Simulation summary

- In4AlAs5 in I-4m2, (100) surface, 6.4 Å film: PBEsol avg. NN distance rNN 2.582 angstrom, slab thickness d between the centres of the outermost atoms 4.825 angstrom, minimum nearest-neighbour distance 2.455 angstrom
- Janus PtSSe in P3m1, sheet, 3 layers: PBE+D3(BJ) avg. NN distance rNN 2.448 angstrom, thickness d from the bottommost to the topmost atom 12.14 angstrom, average interlayer spacing 4.800 angstrom
- Heusler FeCo2Si, (110) face, 7.8 Å slab: PBEsol avg. NN distance rNN 2.363 angstrom, slab thickness d between the centres of the outermost atoms 6.002 angstrom, minimum nearest-neighbour distance 2.317 angstrom
- hexagonal ReSTe in #186, atomically thin sheet, 2-layer: PBE+D3(BJ) avg. NN distance rNN 2.502 angstrom, thickness d from the bottommost to the topmost atom 10.18 angstrom, average interlayer spacing 6.634 angstrom
- Cu3Ti-type Cu3Sn, (100) face, 6.4 Å slab: r2SCAN avg. NN distance rNN 2.606 angstrom, slab thickness d between the centres of the outermost atoms 4.784 angstrom, minimum nearest-neighbour distance 2.528 angstrom
- alpha-zinc chloride, (110) face, 10.3 Å slab: PBE avg. NN distance rNN 2.242 angstrom, slab thickness d between the centres of the outermost atoms 9.730 angstrom, minimum nearest-neighbour distance 2.118 angstrom
- orthorhombic AuCuSb in #25, (010) face, 14.7 Å slab: PBEsol avg. NN distance rNN 2.641 angstrom, slab thickness d between the centres of the outermost atoms 12.67 angstrom, minimum nearest-neighbour distance 2.571 angstrom
- orthorhombic Ta2O5 (tantalum pentoxide) in #59, (010) face, 6.6 Å slab: PBE avg. NN distance rNN 1.939 angstrom, slab thickness d between the centres of the outermost atoms 4.562 angstrom, minimum nearest-neighbour distance 1.892 angstrom
- Ba3GaN3 in P63/m, (0001) surface, 5.7 Å film: PBEsol avg. NN distance rNN 2.216 angstrom, slab thickness d between the centres of the outermost atoms 2.861 angstrom, minimum nearest-neighbour distance 1.917 angstrom
- orthorhombic CsSrCl3 (cesium strontium chloride) in #63, (110) face, 12.4 Å slab: PBEsol avg. NN distance rNN 2.914 angstrom, slab thickness d between the centres of the outermost atoms 10.63 angstrom, minimum nearest-neighbour distance 2.730 angstrom
- B2 HfCo in Pm-3m, (110) surface, 13.2 Å film: PBEsol (remark: not the ground state) avg. NN distance rNN 2.620 angstrom, slab thickness d between the centres of the outermost atoms 11.09 angstrom, minimum nearest-neighbour distance 2.500 angstrom
- monoclinic CdSn2O3 in #12, (100) face, 9.1 Å slab: PBE avg. NN distance rNN 2.156 angstrom, slab thickness d between the centres of the outermost atoms 7.588 angstrom, minimum nearest-neighbour distance 2.074 angstrom
- rhombohedral PbGeCSi in #160, (11-20) face, 5.7 Å slab: PBEsol avg. NN distance rNN 2.074 angstrom, slab thickness d between the centres of the outermost atoms 4.662 angstrom, minimum nearest-neighbour distance 1.761 angstrom
- orthorhombic IrMoO5 in #38, (110) face, 4.1 Å slab: PBEsol avg. NN distance rNN 1.819 angstrom, slab thickness d between the centres of the outermost atoms 4.804 angstrom, minimum nearest-neighbour distance 1.675 angstrom
- Fe3Co2, slab cut parallel to the (0001) plane, roughly 8 Å in thickness, a {111} face of the cubic parent, outermost cobalt substituted with palladium: PBE avg. NN distance rNN 2.439 angstrom, thickness d from the bottommost to the topmost atom 7.570 angstrom, dNN between a substituted site and the rest of the film 2.505 angstrom
- RhNiAs in P4/nmm, (100) surface, 5.3 Å film: PBEsol avg. NN distance rNN 2.353 angstrom, slab thickness d between the centres of the outermost atoms 3.665 angstrom, minimum nearest-neighbour distance 2.314 angstrom